Simulation summary

BEEF-vdW predicts that a neutral La vacancy defect (Vac_La) in La2Au3Zn6 (P31m, No. 157) (33-site supercell, all Δμ = 0 relative to the elemental phases) (remark: doubtful: it includes the strain energy of another functional's geometry) has a defect formation energy of 2.62 eV.

rVV10 predicts that a sheet of NbS2 (P-6m2) (1 layer) has a near-Fermi-level density of states (DOS, window half-width ≈ 0.2 eV) of 0.983 states/eV per atom.

MACE-MPA-0 (machine-learned potential) predicts that Mg-site Cu (Cu_Mg) in ordered Mg0.5Cd0.5S (P-4m2, No. 115) (1 out of 8) has a ΔE_sub of 2.63 eV.

vdW-DF2 predicts that La2Pd3AgP4 (P-4m2, No. 115) has a near-Fermi-level density of states (DOS, window half-width ≈ 0.4 eV) of 0.426 states/eV per atom.

GGA-PBEsol predicts that a (100) slab of lead disulfide (Pnnm, No. 58) (film thickness 10.8 Å) has a VBM depth below vacuum of 4.54 eV.

HSE06 gives a neutral native Rb interstitial (Rb_i) in RbAuC2 (P4/mmm, No. 123) (cell size N_atoms = 32) a calculated largest gap near E_F of 2.842 eV and a calculated occupied-unoccupied gap of 0.000 eV.

HSE06 gives Ti-site Y (Y_Ti) in tetragonal strontium titanium oxide (1 out of 8) (remark: doubtful) a total spin magnetic moment of the cell of 0.999 μB.

revM11 predicts that caesium lead iodide (Cmcm, No. 63) has a calculated VBM–CBM gap of 7.65 eV.

HSE06 gives a neutral Pd vacancy defect (Vac_Pd) in Pd2Ag5 (C2/m, No. 12) (cell size N_atoms = 28) a near-Fermi-level density of states (DOS, window half-width ≈ 0.4 eV) of 0.220 states/eV per atom.

EAM (force field) predicts that a (11-20) slab of Ti2Mo3 (R-3m, No. 166) (film thickness 13.2 Å) has a surface energy γ of 1.81 J m⁻².

GGA-PBEsol gives Ru-site Nb (Nb_Ru) in TiSi2-type RuAl2 (1 out of 8) (remark: doubtful: the moment doesn't fit the electron count, so bands are partly filled on this k-mesh) a total spin magnetic moment of the cell of 1.631 μB and a largest local magnetic moment (spin contribution) of 0.537 μB.

r²SCAN gives neutral antisite Cl on the Br sublattice (Cl_Br) (site 2 of 2) in Cs2IrClBr5 (I4mm, No. 107) (cell size N_atoms = 36) (remark: doubtful: the cells may be in different spin or electronic states, so their differences needn't come from the stated change) a near-Fermi-level density of states (DOS, window half-width ≈ 0.4 eV) of 0.516 states/eV per atom.

r²SCAN predicts that ScAgTe2 (P-3m1, No. 164) has an enthalpy of formation of -0.94 eV/atom.

r2SCAN+SOC predicts that vanadium-site Hf (Hf_V) in VMo7 (R-3m, No. 166) (1 out of 4) has a near-Fermi-level density of states (DOS, window half-width ≈ 0.4 eV) of 0.509 states/eV per atom.

GGA-PBEsol predicts that C-site N (N_C) in Sc8C3Se3O (R-3m, No. 166) (1 out of 6) has a ΔE_sub of -2.31 eV.

r²SCAN predicts that a neutral O vacancy defect (Vac_O) (4-fold site) in Ag2In2GeO6 (C2/m, No. 12) (33-site supercell, all Δμ = 0 relative to the elemental phases) has a defect formation energy of 3.65 eV.

GGA-PBEsol predicts that Ir-site Ga (Ga_Ir) in B2 IrAl (Pm-3m, No. 221) (1 out of 16) has a ΔE_sub of 2.52 eV.

GGA-PBEsol predicts that neutral antisite La on the Y sublattice (La_Y) (site 3 of 5) in LaY14Zr (P4/mmm, No. 123) (cell size N_atoms = 32) has a near-Fermi-level density of states (DOS, window half-width ≈ 0.4 eV) of 1.482 states/eV per atom.

optB88-vdW gives Pb substituting for In (site 3 of 3) in In3N2P (Cmc21) (1 in 12) (remark: doubtful: it includes the strain energy of another functional's geometry) a ΔE_sub of 1.41 eV.

PET-OMat-S (machine-learned potential) predicts that Be-site B (B_Be) in Li2BeSiTe4 (I-4, No. 82) (1 out of 4) has a ΔE_sub of 2.19 eV.

r²SCAN gives CoNiB2 (Amm2, No. 38) a theoretical density of 7.453 g/cm^3, an average nearest-neighbor distance of 1.930 Å, an average bond length from Co to its 7 closest atoms of 2.119 Å and an average bond length from Ni to its 7 closest atoms of 2.126 Å.

PBEsol+DMFT gives the (11-20) surface of CoCu2Al3 (P3m1) (5.4 Å film) a calculated VBM–CBM gap of 0.00 eV.

r²SCAN gives CdSn3Se4 (P4/mmm, No. 123) a near-Fermi-level density of states (DOS, window half-width ≈ 0.2 eV) of 0.073 states/eV per atom.

rev-vdW-DF2 gives Se substituting for Te (site 2 of 2) in mitrofanovite Pt3Te4 (R-3m) (1 in 16) a near-Fermi-level density of states (DOS, window half-width ≈ 0.4 eV) of 0.334 states/eV per atom.

r2SCAN+rVV10 gives a (100) slab of SrFeRhAs2 (I-4m2, No. 119) (film thickness 7.9 Å) a near-Fermi-level density of states (DOS, window half-width ≈ 0.2 eV) of 0.403 states/eV per atom, a spin polarisation near the Fermi level of 32.95 % and a largest local magnetic moment (spin contribution) of 2.509 μB.

vdW-DF-C09 gives a (110) slab of B19 WIr (Pmma, No. 51) (film thickness 3.5 Å) (remark: doubtful: it includes the strain energy of another functional's geometry) a surface energy γ of 4.05 J m⁻².

MVS gives a (001) slab of CrNi2 (I4/mmm, No. 139) (film thickness 5.3 Å) a near-Fermi-level density of states (DOS, window half-width ≈ 0.2 eV) of 1.410 states/eV per atom.

GGA-PBEsol predicts that the (100) surface of Be4CdTe5 (I-4m2) (4.1 Å film) has a CBM depth below vacuum of 3.03 eV.

r2SCAN+D3(BJ)+SOC predicts that Mo substituting for W (next to 8 W) in TaW3 (P4/mmm) (1 in 24) has a near-Fermi-level density of states (DOS, window half-width ≈ 0.4 eV) of 0.368 states/eV per atom.

OFR2 predicts that tungsten(IV) oxide (Pbcn, No. 60) has a near-Fermi-level density of states (DOS, window half-width ≈ 0.4 eV) of 0.289 states/eV per atom.

HSE06+D3(BJ) gives a neutral Sn-on-S antisite (site 1 of 2) in Sn2SSe3 (P3m1) (36-atom cell, from the pure elements) (remark: doubtful: it includes the strain energy of another functional's geometry) a defect formation energy of 1.89 eV.

DD-r2SCANH predicts that a neutral Zn vacancy defect (Vac_Zn) (site 4 of 4) in Mg2Zn4S3Se3 (Cm, No. 8) (cell size N_atoms = 24) (remark: doubtful: the moment doesn't fit the electron count, so bands are partly filled on this k-mesh) has a calculated largest gap near E_F of 2.581 eV, a calculated occupied-unoccupied gap of 0.000 eV, a total spin magnetic moment of the cell of 1.001 μB and a largest local magnetic moment (spin contribution) of 0.231 μB.